Q: What does r²SCAN give for As<sub>Si</sub> (next to 4 Si) in GeSi<sub>2</sub> (P3m1, trigonal) (1 in every 16 substituted) (remark: doubtful: the moment doesn't fit the electron count, so bands are partly filled on this k-mesh)?
A: The total magnetization of the cell is 0.775 μB and the largest on-site spin moment is 0.040 μB.

Q: What does GGA-PBE give for In<sub>Hf</sub> in ordered Hf<sub>0.25</sub>Zr<sub>0.75</sub>O<sub>2</sub> (P-4m2, tetragonal) (1 in every 4 substituted)?
A: The total magnetization of the cell is 0.931 μB and the largest on-site spin moment is 0.048 μB.